## chalcopyrite CuBTe2, carriers: holes
PBEsol, with HSE06's band energies results
hole mobility μ_h along the most favorable axis, calculated with full matrix elements: 4200 cm2/V·s
basal-plane hole mobility (tetragonal, trigonal or hexagonal crystal): 2900 cm2/V·s
mobility of holes in the c direction for tetragonal, trigonal or hexagonal symmetry: 4200 cm2/V·s
weighted mobility of holes: 650 cm2/V·s
momentum scattering time of holes: 620 fs
absolute value of the Seebeck coefficient S at p = 10¹⁸ cm⁻³ (p-type, same model): 290 μV/K

## GeSi4S6 (F-43m), carriers: both
PBEsol, with HSE06's band energies results
hole mobility μ_h along the most favorable axis, calculated with full matrix elements: 8 cm2/V·s
product of the hole mobility and the 3/2 power of the relative DOS effective mass: 51 cm2/V·s
momentum scattering time of holes: 11 fs
absolute value of the Seebeck coefficient S at p = 10¹⁸ cm⁻³ (p-type, same model): 600 μV/K
percentage of hole resistivity due to acoustic phonon scattering (rounded to the nearest 5%): 10 %
hole density-of-states effective mass (HSE06 bands): 3.48 m0

## BN (boron nitride) (P6_3/mmc), carriers: holes
PBEsol, with HSE06's band energies results
hole mobility μ_h along the most favorable axis, calculated with full matrix elements: 150 cm2/V·s
basal-plane hole mobility (tetragonal, trigonal or hexagonal crystal): 150 cm2/V·s
mobility of holes in the c direction for tetragonal, trigonal or hexagonal symmetry: 17 cm2/V·s
product of the hole mobility and the 3/2 power of the relative DOS effective mass: 2100 cm2/V·s
momentum scattering time of holes: 99 fs
absolute value of the Seebeck coefficient S at p = 10¹⁸ cm⁻³ (p-type, same model): 700 μV/K

## wurtzite boron monoarsenide, carriers: holes
PBEsol, with HSE06's band energies results
hole mobility μ_h along the most favorable axis, calculated with full matrix elements: 6800 cm2/V·s
basal-plane hole mobility (tetragonal, trigonal or hexagonal crystal): 6800 cm2/V·s
mobility of holes in the c direction for tetragonal, trigonal or hexagonal symmetry: 3200 cm2/V·s
product of the hole mobility and the 3/2 power of the relative DOS effective mass: 1100 cm2/V·s
momentum scattering time of holes: 1100 fs
absolute value of the Seebeck coefficient S at p = 10¹⁸ cm⁻³ (p-type, same model): 290 μV/K

## ZnBe3Se4 (P3m1), carriers: holes
PBEsol, with HSE06's band energies results
hole mobility μ_h along the most favorable axis, calculated with full matrix elements: 140 cm2/V·s
basal-plane hole mobility (tetragonal, trigonal or hexagonal crystal): 140 cm2/V·s
mobility of holes in the c direction for tetragonal, trigonal or hexagonal symmetry: 8 cm2/V·s
product of the hole mobility and the 3/2 power of the relative DOS effective mass: 69 cm2/V·s
momentum scattering time of holes: 33 fs
absolute value of the Seebeck coefficient S at p = 10¹⁸ cm⁻³ (p-type, same model): 410 μV/K

## chalcopyrite InGaP2 (I-42d), carriers: holes
PBEsol, with HSE06's band energies results
hole mobility μ_h along the most favorable axis, calculated with full matrix elements: 240 cm2/V·s
basal-plane hole mobility (tetragonal, trigonal or hexagonal crystal): 220 cm2/V·s
mobility of holes in the c direction for tetragonal, trigonal or hexagonal symmetry: 240 cm2/V·s
product of the hole mobility and the 3/2 power of the relative DOS effective mass: 160 cm2/V·s
momentum scattering time of holes: 70 fs
absolute value of the Seebeck coefficient S at p = 10¹⁸ cm⁻³ (p-type, same model): 430 μV/K

## GaP (gallium monophosphide), carriers: holes
PBEsol, with HSE06's band energies results
hole mobility μ_h along the most favorable axis, calculated with full matrix elements: 260 cm2/V·s
product of the hole mobility and the 3/2 power of the relative DOS effective mass: 210 cm2/V·s
momentum scattering time of holes: 72 fs
absolute value of the Seebeck coefficient S at p = 10¹⁸ cm⁻³ (p-type, same model): 430 μV/K
percentage of hole resistivity due to acoustic phonon scattering (rounded to the nearest 5%): 30 %
hole density-of-states effective mass (HSE06 bands): 0.87 m0

## wurtzite GeSi (P6_3mc), carriers: holes
PBEsol, with HSE06's band energies results
hole mobility μ_h along the most favorable axis, calculated with full matrix elements: 5700 cm2/V·s
basal-plane hole mobility (tetragonal, trigonal or hexagonal crystal): 5700 cm2/V·s
mobility of holes in the c direction for tetragonal, trigonal or hexagonal symmetry: 1900 cm2/V·s
product of the hole mobility and the 3/2 power of the relative DOS effective mass: 650 cm2/V·s
momentum scattering time of holes: 840 fs
absolute value of the Seebeck coefficient S at p = 10¹⁸ cm⁻³ (p-type, same model): 250 μV/K

## WMoSe4 (P-6m2), carriers: holes
PBEsol, with HSE06's band energies results
hole mobility μ_h along the most favorable axis, calculated with full matrix elements: 1500 cm2/V·s
basal-plane μ_p: 1500 cm2/V·s
mobility of holes in the c direction for tetragonal, trigonal or hexagonal symmetry: 54 cm2/V·s
product of the hole mobility and the 3/2 power of the relative DOS effective mass: 760 cm2/V·s
momentum scattering time of holes: 300 fs
absolute value of the Seebeck coefficient S at p = 10¹⁸ cm⁻³ (p-type, same model): 410 μV/K

## Tm3Ag3Sb4 (I-43d), carriers: holes
PBEsol, with HSE06's band energies results
hole mobility μ_h along the most favorable axis, calculated with full matrix elements: 24 cm2/V·s
product of the hole mobility and the 3/2 power of the relative DOS effective mass: 180 cm2/V·s
momentum scattering time of holes: 10 fs
absolute value of the Seebeck coefficient S at p = 10¹⁸ cm⁻³ (p-type, same model): 620 μV/K
percentage of hole resistivity due to acoustic phonon scattering (rounded to the nearest 5%): 10 %
hole density-of-states effective mass (HSE06 bands): 3.84 m0

## BC2N (R3m), carriers: holes
PBEsol, with HSE06's band energies results
hole mobility μ_h along the most favorable axis, calculated with full matrix elements: 3400 cm2/V·s
basal-plane hole mobility (tetragonal, trigonal or hexagonal crystal): 550 cm2/V·s
mobility of holes in the c direction for tetragonal, trigonal or hexagonal symmetry: 3400 cm2/V·s
product of the hole mobility and the 3/2 power of the relative DOS effective mass: 1100 cm2/V·s
momentum scattering time of holes: 390 fs
absolute value of the Seebeck coefficient S at p = 10¹⁸ cm⁻³ (p-type, same model): 440 μV/K

## SiP (silicon monophosphide) (P4_2/m), carriers: holes
PBEsol, with HSE06's band energies results
hole mobility μ_h along the most favorable axis, calculated with full matrix elements: 550 cm2/V·s
basal-plane hole mobility (tetragonal, trigonal or hexagonal crystal): 550 cm2/V·s
mobility of holes in the c direction for tetragonal, trigonal or hexagonal symmetry: 290 cm2/V·s
product of the hole mobility and the 3/2 power of the relative DOS effective mass: 140 cm2/V·s
momentum scattering time of holes: 100 fs
absolute value of the Seebeck coefficient S at p = 10¹⁸ cm⁻³ (p-type, same model): 350 μV/K

## MgBe3Te4 (Pmn2_1), carriers: holes
PBEsol, with HSE06's band energies results
hole mobility μ_h along the most favorable axis, calculated with full matrix elements: 360 cm2/V·s
product of the hole mobility and the 3/2 power of the relative DOS effective mass: 80 cm2/V·s
momentum scattering time of holes: 72 fs
absolute value of the Seebeck coefficient S at p = 10¹⁸ cm⁻³ (p-type, same model): 350 μV/K
percentage of hole resistivity due to acoustic phonon scattering (rounded to the nearest 5%): 5 %
hole density-of-states effective mass (HSE06 bands): 0.45 m0

## wurtzite cadmium(II) selenide (P6_3mc), carriers: holes
PBEsol, with HSE06's band energies results
hole mobility μ_h along the most favorable axis, calculated with full matrix elements: 47 cm2/V·s
basal-plane hole mobility (tetragonal, trigonal or hexagonal crystal): 47 cm2/V·s
mobility of holes in the c direction for tetragonal, trigonal or hexagonal symmetry: 38 cm2/V·s
product of the hole mobility and the 3/2 power of the relative DOS effective mass: 45 cm2/V·s
momentum scattering time of holes: 24 fs
absolute value of the Seebeck coefficient S at p = 10¹⁸ cm⁻³ (p-type, same model): 500 μV/K

## sulvanite-type copper tantalum selenide (P-43m), carriers: holes
PBEsol, with HSE06's band energies results
hole mobility μ_h along the most favorable axis, calculated with full matrix elements: 160 cm2/V·s
product of the hole mobility and the 3/2 power of the relative DOS effective mass: 230 cm2/V·s
momentum scattering time of holes: 71 fs
absolute value of the Seebeck coefficient S at p = 10¹⁸ cm⁻³ (p-type, same model): 490 μV/K
percentage of hole resistivity due to acoustic phonon scattering (rounded to the nearest 5%): 20 %
hole density-of-states effective mass (HSE06 bands): 1.28 m0

## WBSe2S (P3m1), carriers: holes
PBEsol, with HSE06's band energies results
hole mobility μ_h along the most favorable axis, calculated with full matrix elements: 560 cm2/V·s
basal-plane μ_p: 560 cm2/V·s
mobility of holes in the c direction for tetragonal, trigonal or hexagonal symmetry: 290 cm2/V·s
product of the hole mobility and the 3/2 power of the relative DOS effective mass: 210 cm2/V·s
momentum scattering time of holes: 160 fs
absolute value of the Seebeck coefficient S at p = 10¹⁸ cm⁻³ (p-type, same model): 360 μV/K

## InAlSb2 (I-42d), carriers: holes
PBEsol, with HSE06's band energies results
hole mobility μ_h along the most favorable axis, calculated with full matrix elements: 490 cm2/V·s
basal-plane hole mobility (tetragonal, trigonal or hexagonal crystal): 490 cm2/V·s
mobility of holes in the c direction for tetragonal, trigonal or hexagonal symmetry: 490 cm2/V·s
product of the hole mobility and the 3/2 power of the relative DOS effective mass: 170 cm2/V·s
momentum scattering time of holes: 100 fs
absolute value of the Seebeck coefficient S at p = 10¹⁸ cm⁻³ (p-type, same model): 380 μV/K

## SiAs4S4 (I-4), carriers: holes
PBEsol, with HSE06's band energies results
hole mobility μ_h along the most favorable axis, calculated with full matrix elements: 50 cm2/V·s
basal-plane hole mobility (tetragonal, trigonal or hexagonal crystal): 48 cm2/V·s
mobility of holes in the c direction for tetragonal, trigonal or hexagonal symmetry: 50 cm2/V·s
product of the hole mobility and the 3/2 power of the relative DOS effective mass: 39 cm2/V·s
momentum scattering time of holes: 22 fs
absolute value of the Seebeck coefficient S at p = 10¹⁸ cm⁻³ (p-type, same model): 460 μV/K

## Ga3AlTeSe3 (P3m1), carriers: holes
PBEsol, with HSE06's band energies results
hole mobility μ_h along the most favorable axis, calculated with full matrix elements: 220 cm2/V·s
basal-plane μ_p: 220 cm2/V·s
mobility of holes in the c direction for tetragonal, trigonal or hexagonal symmetry: 0.0 cm2/V·s
product of the hole mobility and the 3/2 power of the relative DOS effective mass: 68 cm2/V·s
momentum scattering time of holes: 25 fs
absolute value of the Seebeck coefficient S at p = 10¹⁸ cm⁻³ (p-type, same model): 350 μV/K

## Si11As4 (F-43m), carriers: both
PBEsol, with HSE06's band energies results
hole mobility μ_h along the most favorable axis, calculated with full matrix elements: 120 cm2/V·s
product of the hole mobility and the 3/2 power of the relative DOS effective mass: 410 cm2/V·s
momentum scattering time of holes: 36 fs
absolute value of the Seebeck coefficient S at p = 10¹⁸ cm⁻³ (p-type, same model): 550 μV/K
percentage of hole resistivity due to acoustic phonon scattering (rounded to the nearest 5%): 20 %
hole density-of-states effective mass (HSE06 bands): 2.31 m0

## TmAgPo2 (P-3m1), carriers: holes
PBEsol, with HSE06's band energies results
hole mobility μ_h along the most favorable axis, calculated with full matrix elements: 250 cm2/V·s
basal-plane hole mobility (tetragonal, trigonal or hexagonal crystal): 250 cm2/V·s
mobility of holes in the c direction for tetragonal, trigonal or hexagonal symmetry: 110 cm2/V·s
product of the hole mobility and the 3/2 power of the relative DOS effective mass: 89 cm2/V·s
momentum scattering time of holes: 31 fs
absolute value of the Seebeck coefficient S at p = 10¹⁸ cm⁻³ (p-type, same model): 420 μV/K

## CaSnTe2 (P4/nmm), carriers: holes
PBEsol, with HSE06's band energies results
hole mobility μ_h along the most favorable axis, calculated with full matrix elements: 790 cm2/V·s
basal-plane hole mobility (tetragonal, trigonal or hexagonal crystal): 790 cm2/V·s
mobility of holes in the c direction for tetragonal, trigonal or hexagonal symmetry: 16 cm2/V·s
product of the hole mobility and the 3/2 power of the relative DOS effective mass: 330 cm2/V·s
momentum scattering time of holes: 27 fs
absolute value of the Seebeck coefficient S at p = 10¹⁸ cm⁻³ (p-type, same model): 430 μV/K

## WMoTe2Se2 (P-6m2), carriers: holes
PBEsol, with HSE06's band energies results
hole mobility μ_h along the most favorable axis, calculated with full matrix elements: 210 cm2/V·s
basal-plane μ_p: 210 cm2/V·s
mobility of holes in the c direction for tetragonal, trigonal or hexagonal symmetry: 35 cm2/V·s
product of the hole mobility and the 3/2 power of the relative DOS effective mass: 200 cm2/V·s
momentum scattering time of holes: 100 fs
absolute value of the Seebeck coefficient S at p = 10¹⁸ cm⁻³ (p-type, same model): 460 μV/K

## CaAl2Si2-type BaMg2As2 (P-3m1), carriers: holes
PBEsol, with HSE06's band energies results
hole mobility μ_h along the most favorable axis, calculated with full matrix elements: 81 cm2/V·s
basal-plane hole mobility (tetragonal, trigonal or hexagonal crystal): 81 cm2/V·s
mobility of holes in the c direction for tetragonal, trigonal or hexagonal symmetry: 50 cm2/V·s
product of the hole mobility and the 3/2 power of the relative DOS effective mass: 33 cm2/V·s
momentum scattering time of holes: 23 fs
absolute value of the Seebeck coefficient S at p = 10¹⁸ cm⁻³ (p-type, same model): 430 μV/K

## cubic Th3P4-type trititanium tetranitride, carriers: holes
PBEsol, with HSE06's band energies results
hole mobility μ_h along the most favorable axis, calculated with full matrix elements: 10 cm2/V·s
product of the hole mobility and the 3/2 power of the relative DOS effective mass: 120 cm2/V·s
momentum scattering time of holes: 13 fs
absolute value of the Seebeck coefficient S at p = 10¹⁸ cm⁻³ (p-type, same model): 660 μV/K
percentage of hole resistivity due to acoustic phonon scattering (rounded to the nearest 5%): 40 %
hole density-of-states effective mass (HSE06 bands): 5.38 m0

## LiInSi (F-43m), carriers: holes
PBEsol, with HSE06's band energies results
hole mobility μ_h along the most favorable axis, calculated with full matrix elements: 1200 cm2/V·s
product of the hole mobility and the 3/2 power of the relative DOS effective mass: 330 cm2/V·s
momentum scattering time of holes: 150 fs
absolute value of the Seebeck coefficient S at p = 10¹⁸ cm⁻³ (p-type, same model): 350 μV/K
percentage of hole resistivity due to acoustic phonon scattering (rounded to the nearest 5%): 20 %
hole density-of-states effective mass (HSE06 bands): 0.41 m0

## WMo2Se2S4 (P3m1), carriers: holes
PBEsol, with HSE06's band energies results
hole mobility μ_h along the most favorable axis, calculated with full matrix elements: 1200 cm2/V·s
basal-plane μ_p: 1200 cm2/V·s
mobility of holes in the c direction for tetragonal, trigonal or hexagonal symmetry: 14 cm2/V·s
product of the hole mobility and the 3/2 power of the relative DOS effective mass: 700 cm2/V·s
momentum scattering time of holes: 290 fs
absolute value of the Seebeck coefficient S at p = 10¹⁸ cm⁻³ (p-type, same model): 410 μV/K

## WSeS (tungsten sulfide selenide) (P-6m2), carriers: holes
PBEsol, with HSE06's band energies results
hole mobility μ_h along the most favorable axis, calculated with full matrix elements: 980 cm2/V·s
basal-plane μ_p: 980 cm2/V·s
mobility of holes in the c direction for tetragonal, trigonal or hexagonal symmetry: 430 cm2/V·s
product of the hole mobility and the 3/2 power of the relative DOS effective mass: 380 cm2/V·s
momentum scattering time of holes: 270 fs
absolute value of the Seebeck coefficient S at p = 10¹⁸ cm⁻³ (p-type, same model): 380 μV/K

## Zn5OS4 (I-4), carriers: holes
PBEsol, with HSE06's band energies results
hole mobility μ_h along the most favorable axis, calculated with full matrix elements: 30 cm2/V·s
basal-plane hole mobility (tetragonal, trigonal or hexagonal crystal): 30 cm2/V·s
mobility of holes in the c direction for tetragonal, trigonal or hexagonal symmetry: 28 cm2/V·s
product of the hole mobility and the 3/2 power of the relative DOS effective mass: 55 cm2/V·s
momentum scattering time of holes: 19 fs
absolute value of the Seebeck coefficient S at p = 10¹⁸ cm⁻³ (p-type, same model): 540 μV/K

## Cd2AsI (I-42d), carriers: holes
PBEsol, with HSE06's band energies results
hole mobility μ_h along the most favorable axis, calculated with full matrix elements: 45 cm2/V·s
basal-plane hole mobility (tetragonal, trigonal or hexagonal crystal): 45 cm2/V·s
product of the hole mobility and the 3/2 power of the relative DOS effective mass: 16 cm2/V·s
momentum scattering time of holes: 15 fs
absolute value of the Seebeck coefficient S at p = 10¹⁸ cm⁻³ (p-type, same model): 410 μV/K
hole density-of-states effective mass (HSE06 bands): 0.55 m0

## TiAuAl (F-43m), carriers: holes
PBEsol, with HSE06's band energies results
hole mobility μ_h along the most favorable axis, calculated with full matrix elements: 15 cm2/V·s
product of the hole mobility and the 3/2 power of the relative DOS effective mass: 290 cm2/V·s
momentum scattering time of holes: 25 fs
absolute value of the Seebeck coefficient S at p = 10¹⁸ cm⁻³ (p-type, same model): 690 μV/K
percentage of hole resistivity due to acoustic phonon scattering (rounded to the nearest 5%): 30 %
hole density-of-states effective mass (HSE06 bands): 7.31 m0

## GaVO4 (Cmcm), carriers: holes
PBEsol, with HSE06's band energies results
hole mobility μ_h along the most favorable axis, calculated with full matrix elements: 21 cm2/V·s
product of the hole mobility and the 3/2 power of the relative DOS effective mass: 38 cm2/V·s
momentum scattering time of holes: 15 fs
absolute value of the Seebeck coefficient S at p = 10¹⁸ cm⁻³ (p-type, same model): 520 μV/K
percentage of hole resistivity due to acoustic phonon scattering (rounded to the nearest 5%): 5 %
hole density-of-states effective mass (HSE06 bands): 1.89 m0